pristine TiN(100), ordered monolayer of the phosphonic acid C12H27O3P (R-PO(OH)2 → RPO3* + H2, R = dodecyl)
functional: rev-vdW-DF2
remark: this kind of calculation missed its lab check
most favourable monolayer density in terms of energy per molecule (of 3.2, 3.74 and 4.48): 3.20 molecules/nm²

wurtzite BeO in P6$_3$mc, No. 186, oxygen divacancy (VO–VO), charge +2, atom: Be with 3 O at 1.59 to 2.06 Å and 1 Be at 2.25 Å, 1.4 Å from the defect
functional: HSE06 ΔSCF on r2SCAN geometries
remark: such values missed their lab check, which had only other elements
E$_B$(Be 1s) − E$_B$(Be 1s, perfect crystal): 0.96 eV

Cl-Si(100) surface (2×1, 1 Cl on each dimer atom), etch step (*O)(*Si)(*SiCl)SiCl + HCl(g) → (*O)(*SiCl)SiCl2 + *SiH (HCl breaking the Si-Si back bond; O inserted in one of its back bonds), lateral cell size: 1.18 nm²
functional: HSE06-D3(BJ)//r2SCAN+rVV10 with a ωB97M-V cluster correction
remark: not checked against measurements
initial-state adsorption energy E$_{ad}$ (negative for binding): -0.14 eV
ΔE (separated reactants → product): -0.65 eV

one Zr atom on a free-standing pristine WS$_2$ monolayer with the trigonal prismatic 1H structure
functional: HSE06+rVV10 on r2SCAN+rVV10 geometries
remark: the same calculation in r2SCAN+rVV10 missed its lab check
binding strength at the deepest site, measured from the isolated atom (positive if bound): 2.35 eV
transition-state energy relative to the isolated atom, for passage through the sheet: 0.79 eV

GaN (wurtzite), Sc content 8.33% of cation sites, (0001) film, 0% epitaxial strain, one Ga$_{44}$Sc$_4$N$_{48}$ SQS supercell
functional: r2SCAN+rVV10
remark: not checked against measurements
lattice parameter a: 3.205 Å
cell length c: 5.188 Å

oxygen–xenon neutral-atom pair in isolation, lowest state found, E(AB) − E(A) − E(B)
functional: scalar-relativistic LDA
remark: not checked against measurements
pair potential V(r) at r = 1.1 Å: 40.99 eV
pair potential V(r) at r = 1.2 Å: 23.23 eV
pair potential V(r) at r = 1.3 Å: 12.53 eV
pair potential V(r) at r = 1.4 Å: 6.195 eV
pair potential V(r) at r = 1.5 Å: 2.541 eV
pair potential V(r) at r = 1.6 Å: 0.521 eV

non-crystalline InGaZnO$_4$, In atom (neighbours O at 2.05, 2.12, 2.16, 2.29 and 2.44 Å; nearest metal Ga at 2.98 Å; 2.03 Å from the defect) with the most spin in its sphere at an O vacancy (charge +1; the missing O was bonded to 2 In and 2 Ga; nearest metals In at 2.0 Å, Ga at 2.1 Å, Ga at 2.3 Å, In at 2.6 Å and Zn at 2.9 Å)
functional: r2SCAN
remark: a learned potential made the glass; it may ionize in a larger cell; this form is never the stable one in HSE06
s contribution to the local spin moment in the PAW sphere: 0.059 electrons
p-orbital spin population in the atom's PAW sphere: 0.041 electrons
spin-up minus spin-down d occupation in the atom's PAW sphere: 0.011 electrons

reaction [BF$_3$(OH)]⁻(aq) ⇌ [BOF$_3$]²⁻(aq) + H⁺(aq)
functional: ωB97M-V/C-PCM//B3LYP-D4 with no outer waters and a literature proton hydration energy
remark: the same calculation in ωB97M-V/SMD missed its lab check
acid dissociation constant (pKa) at 25 °C: 33.4

aqueous conversion of [Bi(NH2OH)(H2O)7]³⁺ (dodecahedral, singlet, ligand bound by 1 O on N, protonated at amine N) to [Bi(NH2OH)(H2O)6]³⁺ (pentagonal bipyramidal, singlet, ligand bound by 1 O on N, protonated at amine N), balanced by liquid water; ligand, in any protonation state: hydroxylamine
functional: r2SCAN-D4/SMD//B3LYP-D4 with no outer waters
remark: not checked against measurements
standard free energy change ΔG° at 25 °C: 10.3 kJ/mol

GaHfPd in P-62c, No. 190, geometry optimized at the r²SCAN level
functional: PBEsol
a-axis ρ₀λ figure of merit in the constant-mean-free-path approximation: 104 ×10⁻¹⁶ Ω m²
(ρ₀λ)_c, constant mean free path: 17.4 ×10⁻¹⁶ Ω m²
ρλ (constant λ, from direction-averaged σ): 39.1 ×10⁻¹⁶ Ω m²

m-ZrO$_2$ (010) slab in vacuum (P21/c, 6 cation layers), exchange of one O for 2 F on both faces, 2 per face per 27 Å² cell
functional: one-shot HSE06 on r2SCAN+rVV10 orbitals and geometries
remark: not checked against measurements; the k-mesh can miss a band edge
EA (bulk band edge, mean of both faces): 4.46 eV

dissociation of adsorbed SiIN(CH$_3$)$_2$ into adsorbed N(CH$_3$)$_2$ and SiI on Si-terminated ZrSi$_2$(021) (lattice parameters c < a < b)
functional: harmonic transition-state theory on RPBE//rev-vdW-DF2
log10 of the forward rate coefficient in s⁻¹ at 200 °C: 6.2
log10 of the forward rate coefficient in s⁻¹ at 300 °C: 7.2
log10 of the forward rate coefficient in s⁻¹ at 400 °C: 7.9
log10 of the backward rate constant in site⁻¹ s⁻¹ at 300 °C and unit coverages: 2.8

(Zn, Si)-codoped w-AlN with Zn on 8.33% and Si on 8.33% of cation sites, (0001) film, -2% epitaxial strain, one Al$_{40}$Zn$_4$Si$_4$N$_{48}$ SQS supercell
functional: LDA
remark: not checked against measurements
v$_L$ along c at constant D: 10.95 km/s

amorphous InGaZnO_x (In/Ga/Zn molar ratio 1/1/2), Zn atom (bonded to 4 O; to 3 O without the defect; 2.80 Å from the defect) at interstitial H (charge -1; as a hydroxyl; nearest metals Zn at 2.4 Å, Zn at 2.5 Å, In at 2.7 Å, Zn at 2.8 Å and Zn at 3.3 Å)
functional: LAK on r2SCAN geometries
remark: such values missed their lab check; a learned potential made the glass; metals trap two of the electrons, and in HSE06 such forms are almost never as stable as charge +1; includes a lasting rearrangement of the glass
⁶⁷Zn NMR quadrupolar coupling parameter C_Q: 27.0 MHz

InSb-I, tin substitutional on indium (SnIn), dopant-favourable growth limit, (Δμ_Sn, Δμ_In) = (-0.01, -0.41) eV with respect to the elements
functional: r2SCAN+rVV10 with HSE06 band edges + a hydrogenic model with r2SCAN's band mass
remark: an unsure finite-size correction; not checked against measurements
formation energy at the VBM for charge state 0: 0.14 eV

gas-phase dissociative ionization e⁻ + iPr-fmd → CH3CHNCHNCH(CH3)2⁺ + CH3 + 2 e⁻, parent molecule: the neutral radical of the N,N'-diisopropylformamidinato ligand
functional: PBE0-D3(BJ)//ωB97X-D3(BJ)
remark: not checked against measurements
thermochemical threshold at 0 K: 9.40 eV

LiNbO$_3$ in R3c, No. 161, LiNbO$_3$-type crystal, [2-1-10] tensile test, cell otherwise free to relax
functional: r2SCAN
tensile modulus at low strain: 176 GPa

free pair of neutral lithium atoms, minimum-energy electronic state among those found
functional: scalar-relativistic r2SCAN
ΔE from the lowest to the next-lowest electronic configuration found at R = 0.05 Å: 0.41 eV
ΔE from the lowest to the next-lowest electronic configuration found at R = 0.07 Å: 0.85 eV
ΔE from the lowest to the next-lowest electronic configuration found at R = 0.1 Å: 0.77 eV
ΔE from the lowest to the next-lowest electronic configuration found at R = 0.125 Å: 0.25 eV
ΔE from the lowest to the next-lowest electronic configuration found at R = 0.3 Å: 0.74 eV
ΔE from the lowest to the next-lowest electronic configuration found at R = 0.35 Å: 0.48 eV

a-TiO$_2$ with a surface OH coverage of 4.1 per nm², reaction [C2H3O2]* + Ru(tmm)(CO)3 → [C2H3O2]Ru(tmm)(CO)2* + CO (Ru(tmm)(CO)3 = tricarbonyl(trimethylenemethane)ruthenium) at a full inhibitor layer of acetic acid (bound by AcOH + OH* → C2H3O2* + H2O; 4.1 per nm²), less one molecule per cell,, in-plane cell area 1.46 nm², pressure of the gas 10 Pa
functional: transition-state theory on HSE06-D3(BJ)//r2SCAN+rVV10
remark: not checked against measurements; an unconfirmed saddle; one patch of a glass that a learned potential made; with estimated vibrations
log10(r$_{net}$ / s⁻¹) per site at 150 °C, competing reactions neglected: -15.5
log10(r$_{net}$ / s⁻¹) per site at 250 °C, competing reactions neglected: -12.8
log10(r$_{net}$ / s⁻¹) per site at 350 °C, competing reactions neglected: -10.9

brookite TiO$_2$ with 2 Al substituting for Ti and 1 O vacancy per 8 formula units, single quasi-random supercell, zero stress
functional: PBEsol
remark: the same calculation in r2SCAN+rVV10 missed its lab check; these methods wrongly put other TiO2 phases below rutile; the brookite cell's phonons weren't tested
total energy referenced to the rutile polymorph: -42.2 meV per formula unit

5-atom gold nucleus on the clean ZrN(100) surface, most stable structure located, not reacted with the substrate
functional: r2SCAN+rVV10
remark: this method missed its lab check; a larger cell may hold a lower, longer shape; the program warned about an electronic state
energy cost of splitting off one atom as an isolated adatom: -0.02 eV

gaseous (N,N'-diisopropylacetamidinato)copper dimer ([Cu(iPr-amd)]2), C atom (bonded to 3 H and C; C-C 1.51 Å; one of 2 alike), single molecule in vacuum
functional: r2SCAN ΔSCF on r2SCAN+rVV10 geometries
remark: its lab check passed, but lacked some of these elements
C 1s core ionization energy (vacuum-level reference, calibrated using one measured peak): 290.34 eV
C 1s XPS peak shift in binding energy, referenced to C with 4 bonded H neighbours in CH$_4$ vapour: -0.50 eV
C 1s initial-state shift vs. C bound to 4 H in CH$_4$(g): 0.56 eV
final-state relaxation contribution to the C 1s chemical shift from carbon bonded to 4 hydrogen atoms in the free CH$_4$ molecule: -1.06 eV

clean C54-TiSi$_2$(001) surface, reaction HfCl4 → HfCl3* + Cl* at a full inhibitor layer of (dimethylamino)trimethylsilane (bound by SiMe3(NMe2) → SiC3H9* + C2H6N*; 1.3 per nm²), 1.57 nm² periodic slab model
functional: rev-vdW-DF2//r2SCAN+rVV10
remark: not checked against measurements; the inhibitors move aside, over an unknown barrier; the slab has a lower form; the top may be a constrained point on the way into the layer
energy of the transition state with respect to the separated reactants: -0.32 eV
ΔE$_{TS}$ = E$_{TS}$(with inhibitor) − E$_{TS}$(without inhibitor), best site on each surface: 2.90 eV

alpha-quartz O$_2$Si, copper substitutional on silicon (CuSi), charge +1, spin 2, about C2 symmetry, nucleus: O with 2 Si at 1.59 to 1.63 Å, 4.29 Å from the atom with the most spin, mean of 2 alike
functional: HSE06
remark: a lower, rearranged state exists
p-orbital spin population in the atom's PAW sphere: 0.048 electrons

Al(CH$_2$CHCH$_2$)(C$_2$H$_5$)$_2$/RhAl(110) with mixed Al/Rh termination
functional: r2SCAN+rVV10//rev-vdW-DF2
remark: the same calculation in rev-vdW-DF2 missed its lab check
binding energy to the surface (negative if bound): -2.68 eV
formation energy referenced to solid Al and gas-phase CH$_4$ and H$_2$: 4.11 eV

gaseous BH2(CO), name: carbonyldihydridoboron
functional: ωB97X-D3(BJ)
zero-point energy: 0.743 eV
lowest harmonic wavenumber ν̃_min: 349 cm^-1
highest normal-mode frequency (harmonic): 2739 cm^-1

clean W(110) vs. a-Si$_3$N$_4$ bearing 4.3 NH$_2$/nm² and 4.3 NH/nm², initial uptake of HfI4 after the inhibitor (dimethylamino)trimethylsilane (100 Pa; a layer with a one-molecule gap in each cell wherever it stays), precursor partial pressure 10 Pa
functional: transition-state theory on optB88-vdW//r2SCAN+rVV10 (no better than guessing on published processes)
remark: r2SCAN+rVV10 missed its lab check on sticking probabilities; first steps on ideal surfaces, not a film's selectivity; one patch of a glass that a learned potential made; the slab has a lower form; this approach missed its lab check on selectivity; uptake on Si3N4 may be too high; uptake on W(110) may be too high
log10[uptake rate on W(110) / uptake rate on Si$_3$N$_4$] at 150 °C: 0.0
log10[uptake rate on W(110) / uptake rate on Si$_3$N$_4$] at 250 °C: 0.0
log10[uptake rate on W(110) / uptake rate on Si$_3$N$_4$] at 350 °C: 0.0

GaN (wurtzite), La content 33.3% of cation sites, (0001) film, -2% biaxial strain, one Ga$_{32}$La$_{16}$N$_{48}$ SQS, single-domain
functional: LDA
remark: not checked against measurements
e31: -1.03 C/m2
e15: -0.75 C/m2
piezoelectric modulus e$_{31}$,f of a laterally clamped film: -1.18 C/m2

otherwise clean Si(001)-2×1, with its top two layers of Ge, reaction H* + H* → H2(g) (recombinative desorption) at the two atoms of one dimer (Ge-H and Ge-H), 2.36 nm² simulation cell
functional: r2SCAN+rVV10
remark: this method missed its lab check on barriers; a higher saddle may lie on the way; other bonds change too; the surface rearranged as it relaxed
activation energy: 1.99 eV
reverse activation energy from the adsorbed products: 0.86 eV

C14 Laves phase LuOs$_2$
functional: RPBE
remark: not checked against measurements
square of the intraband plasma energy along the a axis: 9.88 eV²
ħ²ω_p² (Drude, E ∥ c): 25.8 eV²

second intermediate in the aqueous cleavage of the Si-O bond of SiF3-OB(OH)2 (a cluster model of borosilicate glass) by H3PO4, 3 further explicit waters, etchant at 1 mol/L, associative path; at this point: adduct
functional: ωB97M-V/SMD//B3LYP-D4
WBI(Si–O_leaving): 0.53
IAO-derived charge of the silicon center: 1.96 e
IAO partial charge of the leaving oxygen atom: -0.85 e

CH$_3$OH/Ru(0001) with 1.9 EtCp nm⁻² preadsorbed, periodic surface cell of 1.59 square nanometres
functional: r2SCAN+rVV10//rev-vdW-DF2
remark: the same calculation in rev-vdW-DF2 missed its lab check on clean surfaces; the clean surface's cell may differ in width; it binds differently on the clean surface
change in adsorption energy relative to the clean surface (positive = weaker binding): 0.29 eV